DFT results

We ran DFT (r2SCAN) on gadolinium scandium aluminum garnet (Gd3Sc2Al3O12) and found that its crystal density is 5.78 g cm⁻³, its formation energy ΔEcp relative to the most competing phases is -13 meV/atom and its crystal binding energy relative to isolated atoms is 6.91 eV/atom. As measured, it has a density of 5.82 g/cm³ (garnet, single crystal).
We ran DFT (r2SCAN) on Ti3P-type La3Ge (P42/n) and found that its crystal density is 6.28 g cm⁻³, its formation energy ΔEcp relative to the most competing phases is 11 meV/atom and its crystal binding energy relative to isolated atoms is 4.49 eV/atom.